Crystal, Symmetry, Case, Functional, Theoretical band gap [eV], lab value
Ti3CuAl2, "P3m1, no. 156", -, HSE06, 0.0, -
Sc2AuIn, "P4/mmm, no. 123", at 1 GPa, r2SCAN, 0.0, -
trigonal GeSb4Te7, -, +0.8% uniaxial strain along [1-100], LDA, 0.0, "GeSb4Te7 (amorphous): optical gap 0.5 eV (film, optical transmission)"
In2Bi2Se5, "P-3m1, no. 164", "-4.5% biaxial strain in the (0001) plane, other dimensions held", r²SCAN+D3(BJ), 0.0, -
B2Al2PSb2As, "C2, no. 5", -, DD-RSH-CAM+SOC, 0.7, -
Ba2SnPb3O6, P1, -, HSE06, 2.3, -
PbPtO4, "Cmmm, no. 65", on the lattice of SnPtO4, mBEEF, 0.0, -
WMo2, "P4/nmm, no. 129", -, HSE06, 0.0, -
Mg2Ag6B, Fm-3m, -, HSE06, 0.0, -
Cu3Ir, "I4/mmm, no. 139", -, HSEsol, 0.0, -
Lu2ZrRh, "P4/mmm, no. 123", -, HSE06, 0.0, -
SnGe3Si6, "Imm2, no. 44", -3% biaxial strain in the (100) plane, HSE06, 0.2, -